Computed values

compound; symmetry; system; lab value; theory; remark; result
BaHfP2O8; P-3m1; -; -; DFT (LDA); -; volume per atom 14 Å³/atom
triclinic BeZnIBr3; No. 1; -; -; SevenNet-l3i5+D3(BJ) (machine-learned potential); -; volume per atom 29 Å³/atom
cubic As3BN4; No. 215; on the lattice of In3BN4; -; hybrid DFT (HSE06); -; frequency of the lowest Γ-point optical mode (negative values denote imaginary frequencies) -269.9 cm-1
trigonal NbVW; No. 164; +3.6% shear strain between [0001] and [1-100]; -; DFT (r2SCAN); -; "near-Fermi-level density of states (DOS, window half-width ≈ 0.2 eV) 1.085 states/eV per atom; E(ε) − E(0) 3.138 meV per atom; shear stress τ 1.977 GPa"
rhombohedral Zr2VGa3; No. 166; -; -; DFT (r2SCAN); -; frequency of the lowest Γ-point optical mode (negative values denote imaginary frequencies) 99.73 cm-1
monoclinic CsRbLi3Br5; No. 8; -; -; hybrid DFT (HSE06); -; calculated minimum direct band gap 5.548 eV
monoclinic AgZnSO4F; No. 15; -; -; BEEF-vdW; -; formation energy per atom -1.4 eV/atom
monoclinic Ca4PI5; No. 12; -; -; hybrid DFT (HSE06); -; frequency of the lowest Γ-point optical mode (negative values denote imaginary frequencies) 38.49 cm-1
tetragonal ZrTaRu; No. 107; -; -; AM05; -; "ab-plane ρ × λ 12.52 10⁻¹⁶ Ω m²; ρλ along the c-axis 24.33 10⁻¹⁶ Ω m²"
tetragonal CaCo2BP; No. 107; -; -; DFT-PBEsol; -; "ab-plane ρ × λ 17.91 10⁻¹⁶ Ω m²; ρλ along the c-axis 14.60 10⁻¹⁶ Ω m²; ν_H 0.174; polycrystalline P-wave velocity 6.354 km/s; isotropic aggregate V_S 3.994 km/s; θ_D^el 557.3 K"
trigonal PdPt3S8; No. 164; -; -; SevenNet-0 (machine-learned potential); doubtful: it includes the strain energy of another functional's geometry; formation energy per atom -0.3 eV/atom
monoclinic Mo3C2; No. 12; -; Mo3C2 (complex hexagonal, P63/mmc): band gap = 0 eV (a metal, no gap); hybrid DFT (HSE06); -; calculated VBM–CBM gap 0.0 eV
monoclinic LiAg2NbSe3S; No. 8; -; -; DFT-PBEsol; -; formation energy per atom -0.6 eV/atom
tetragonal ScCuMnGe2; No. 119; -; -; hybrid DFT (HSE06); "doubtful; without LO-TO splitting"; ω_max(Γ) 291 cm-1
rhombohedral SrYB2O6; No. 148; -; -; DFT-PBEsol; -; formation energy per atom -2.8 eV/atom
trigonal ScCu2InO4; No. 164; -; -; DFT (r2SCAN); doubtful: two programs disagree under PBEsol; "κ_ph(300 K) perpendicular to the c axis 19.58 W/(m K); mean κ_lat of the monoisotopic crystal at T = 300 K 22.59 W/(m K)"
tetragonal Ti2VAu; No. 123; -; -; DFT-PBEsol; -; "ab-plane ρ × λ 7.228 10⁻¹⁶ Ω m²; ρλ along the c-axis 10.80 10⁻¹⁶ Ω m²; ν_H 0.368; polycrystalline P-wave velocity 4.869 km/s; isotropic aggregate V_S 2.222 km/s; θ_D^el 299.7 K"
tetragonal WPtCd; No. 129; -; -; hybrid DFT (HSE06); -; volume per atom 17 Å³/atom
trigonal Rb2HfCl6; No. 164; -; -; hybrid DFT (HSE06); -; calculated VBM–CBM gap 5.4 eV
trigonal GeSi5C6; No. 157; -; -; mBEEF; -; calculated VBM–CBM gap 2.9 eV
Sc4LiCu; Cmmm; -; -; SCAN+rVV10; doubtful: a missing or small moment may come from starting with too little spin, or none; "spin polarization near the Fermi level -3.61 %; maximum spin magnetic moment on a single atom 0.090 μ_B"
tetragonal SnZn4Se5; No. 82; -; -; r²SCAN+SOC; -; m_h* (harmonic average over directions) 0.967 m_0
monoclinic InGa3NAs3; No. 6; -; -; HSEsol; -; volume per atom 20 Å³/atom
orthorhombic Li2ZnCl2Br2; No. 65; -; -; PET-MAD-S 1.6 (machine-learned potential); -; volume per atom 21 Å³/atom